DFT results

## SnCdO2 [P4mm]
HSE06@PBE results
calculated minimum direct energy gap: 1.459 eV

## GeN4SiSn [Pm], +2% (001) biaxial strain, out-of-plane dimension fixed
HSE06@PBE results
calculated minimum direct energy gap: 2.536 eV

## ordered Al0.5In1.5O3 [R3]
HSE03 results
calculated minimum direct energy gap: 2.991 eV

## ZnSO4 (zinc sulphate) [F-43m], at 3 GPa
HSE06@PBE results
calculated minimum direct energy gap: 6.771 eV

## Ga2O3 (gallium(III) oxide) [R3m], same cell size and shape as Al2O3
PBEsol results
calculated minimum direct energy gap: 3.068 eV
observed: unstrained Ga2O3 (β, C2/m): smallest direct gap 4.9 eV (ARPES)

## diamond (carbon)
GW (G₀W₀@PBE) results
calculated minimum direct energy gap: 7.371 eV
observed: smallest direct gap 7.02 eV (diamond, single crystal, 295 K, reflectance)

## In4AlP4As [Imm2]
rSCAN results
calculated minimum direct energy gap: 0.978 eV

## BrCl5CsIn2Rb [Imm2]
PBE+D3 results
calculated minimum direct energy gap: 1.757 eV

## Cd2SSe [P3m1], +1.5% biaxial strain in the (0001) plane
HSE06@PBE results
calculated minimum direct energy gap: 1.629 eV

## BaS6Sn2Sr [Imm2]
HSE06@PBE results
calculated minimum direct energy gap: 0.606 eV

## ordered W0.75Mo0.25O3 [I4mm], biaxial ε∥ = -2.4%, (001) plane
PBEsol results
calculated minimum direct energy gap: 0.318 eV

## Al2InN6Sc3 [Amm2], same cell size and shape as Sc3GaAl2N6
PBEsol results
calculated minimum direct energy gap: 1.660 eV

## ordered Cd0.8Zn0.2Te [Imm2], biaxial ε∥ = -1%, (001) plane
vdW-DF-C09 results
calculated minimum direct energy gap: 0.730 eV
observed: Cd0.8Zn0.2Te (alloy, F-43m): optical gap 1.57 eV (300 K, transmission cut-on energy, optical transmission)

## CaCl2-type platinum(IV) oxide, +2.4% (001) biaxial strain, out-of-plane dimension fixed
PBE results
calculated minimum direct energy gap: 0.654 eV

## S (sulphur) [P3121]
HSE06@PBE results
calculated minimum direct energy gap: 3.098 eV

## 1T-tin(IV) selenide, under uniaxial strain of -3% in the [1-100] direction
PBE+D3(BJ) results
calculated minimum direct energy gap: 1.062 eV
observed: unstrained SnSe2 (CdI2 type, P-3m1): smallest direct gap 1.97 eV (single crystal, 77 K, allowed direct transitions, optical absorption edge)